Computed values

formula  space group  theory  result  observed
SbSeI  Pnma  r2SCAN+rVV10  ρ 5.35 g/cm3; cohesive energy per atom 2.64 eV per atom  density = 5.88 g/cm³ (298 K, X-ray)
Hf2Sb3Te  Cm  r2SCAN+rVV10  ρ 9.57 g/cm3; formation energy ΔEcp relative to the most competing phases 26 meV atom⁻¹; cohesive energy per atom 4.65 eV per atom; N(EF) 0.39 per eV per atom  -
Li2GeI4  Fmm2  DFT (r2SCAN)  ρ 4.38 g/cm3; formation energy ΔEcp relative to the most competing phases 36 meV atom⁻¹; cohesive energy per atom 2.61 eV per atom  -
Li2BaSiSe4  I-42m  DFT (r2SCAN)  ρ 4.06 g/cm3; formation energy ΔEcp relative to the most competing phases -13 meV atom⁻¹; cohesive energy per atom 3.92 eV per atom  density = 4.16 g/cm³ (tetragonal, calculated from X-ray cell)
MgTa2(BO3)4  P-1  DFT (r2SCAN)  ρ 5.22 g/cm3; formation energy ΔEcp relative to the most competing phases 97 meV atom⁻¹; cohesive energy per atom 6.80 eV per atom  -
LiAlBr4  I-4  DFT (r2SCAN)  ρ 3.07 g/cm3; formation energy ΔEcp relative to the most competing phases -46 meV atom⁻¹; cohesive energy per atom 3.21 eV per atom  -
CsI2Cl  Pnma  r2SCAN+rVV10  ρ 4.32 g/cm3; formation energy ΔEcp relative to the most competing phases -5 meV atom⁻¹; cohesive energy per atom 2.43 eV per atom  -
1T-PtS2  P-3m1  DFT (r2SCAN)  ρ 7.03 g/cm3; cohesive energy per atom 4.31 eV per atom  density = 7.66 g/cm³ (hexagonal, powder), cohesive energy = 4.25 eV per atom (heats of formation)
RhBe2  I4/mmm  DFT (PBEsol)  ρ 6.87 g/cm3; N(EF) 0.20 per eV per atom  RhBe2 (phase not stated): density = 6.775 g/cm³ (X-ray density)
Na2LiBiSb2  P4/mmm  DFT (r2SCAN)  ρ 5.56 g/cm3; formation energy ΔEcp relative to the most competing phases 57 meV atom⁻¹; cohesive energy per atom 2.26 eV per atom; N(EF) 0.30 per eV per atom  -
BiSn2Se3Br  Cm  r2SCAN+rVV10  ρ 5.86 g/cm3; formation energy ΔEcp relative to the most competing phases 56 meV atom⁻¹; cohesive energy per atom 3.21 eV per atom  -
LaZn2P2  P-3m1  r2SCAN+rVV10  ρ 5.56 g/cm3; cohesive energy per atom 3.79 eV per atom; N(EF) 0.376 per eV per atom  -
BaNbTe3  P6_3/mmc  vdW-DF3-opt2  ρ 6.45 g/cm3; formation energy ΔEcp relative to the most competing phases 132 meV atom⁻¹; N(EF) 0.55 per eV per atom  -
Sc2PtAuSb2  P-4m2  DFT (r2SCAN)  ρ 9.01 g/cm3; formation energy ΔEcp relative to the most competing phases 107 meV atom⁻¹; cohesive energy per atom 4.66 eV per atom; N(EF) 0.60 per eV per atom  -
Sc2IrIn  P4/mmm  DFT (r2SCAN)  ρ 8.42 g/cm3; formation energy ΔEcp relative to the most competing phases 9 meV atom⁻¹; cohesive energy per atom 5.23 eV per atom; N(EF) 0.51 per eV per atom  -
HfClF3  P-1  rev-vdW-DF2  ρ 5.23 g/cm3; formation energy ΔEcp relative to the most competing phases 49 meV atom⁻¹  -
Nd3TaO7  Cmcm  DFT (r2SCAN)  ρ 7.63 g/cm3; formation energy ΔEcp relative to the most competing phases 7 meV atom⁻¹  -
SrZn2Sb2  P-3m1  DFT (r2SCAN)  ρ 5.63 g/cm3; formation energy ΔEcp relative to the most competing phases -42 meV atom⁻¹; cohesive energy per atom 2.57 eV per atom  -
Li2PdSn2  P-3m1  DFT (PBEsol)  ρ 6.23 g/cm3; N(EF) 0.30 per eV per atom  -
Li8BaZn  R-3m  DFT (r2SCAN)  ρ 1.76 g/cm3; cohesive energy per atom 1.60 eV per atom; N(EF) 0.577 per eV per atom  -
LiAcSb2S  P4/nmm  r2SCAN+rVV10  ρ 6.63 g/cm3; cohesive energy per atom 4.11 eV per atom; N(EF) 0.29 per eV per atom  -
CdWN2  P63/mmc  DFT (r2SCAN)  ρ 11.89 g/cm3; formation energy ΔEcp relative to the most competing phases 171 meV atom⁻¹; cohesive energy per atom 4.84 eV per atom; N(EF) 0.10 per eV per atom  -
Li6Zr4S11  C2/m  DFT (r2SCAN)  ρ 3.15 g/cm3; formation energy ΔEcp relative to the most competing phases 34 meV atom⁻¹; cohesive energy per atom 4.79 eV per atom  -
K2CO2(CO3)  Amm2  DFT (r2SCAN)  ρ 2.32 g/cm3; cohesive energy per atom 5.11 eV per atom  -
SrTe2  P4/nmm  r2SCAN+rVV10  ρ 5.72 g/cm3; formation energy ΔEcp relative to the most competing phases 145 meV atom⁻¹; cohesive energy per atom 3.53 eV per atom; N(EF) 0.71 per eV per atom  -
RaSeO3  Pm-3m  r2SCAN+rVV10  ρ 8.30 g/cm3; formation energy ΔEcp relative to the most competing phases 445 meV atom⁻¹; cohesive energy per atom 4.21 eV per atom; N(EF) 0.03 per eV per atom  -
TiH3  Fm-3m  DFT (r2SCAN)  ρ 3.78 g/cm3; formation energy ΔEcp relative to the most competing phases 229 meV atom⁻¹; cohesive energy per atom 3.10 eV per atom; N(EF) 0.36 per eV per atom  -
KAgO  I4/mmm  r2SCAN+rVV10  ρ 4.21 g/cm3; formation energy ΔEcp relative to the most competing phases -26 meV atom⁻¹; cohesive energy per atom 3.20 eV per atom  KAgO (tetragonal, I-4): density = 4.01 g/cm³ (directly measured density)
RbHgS  I4/mmm  DFT (r2SCAN)  ρ 4.21 g/cm3; formation energy ΔEcp relative to the most competing phases 55 meV atom⁻¹  -
AgAuS  Cmme  r2SCAN+rVV10  ρ 8.34 g/cm3; cohesive energy per atom 3.40 eV per atom  AgAuS (petrovskaite): density = 9.44 g/cm³ (X-ray density)
ScHfN2  I41/amd  DFT (r2SCAN)  ρ 9.13 g/cm3; formation energy ΔEcp relative to the most competing phases -7 meV atom⁻¹; cohesive energy per atom 7.11 eV per atom; N(EF) 0.22 per eV per atom  -
RuPdAl2  Fm-3m  DFT (r2SCAN)  ρ 8.02 g/cm3; cohesive energy per atom 5.24 eV per atom; N(EF) 0.356 per eV per atom  -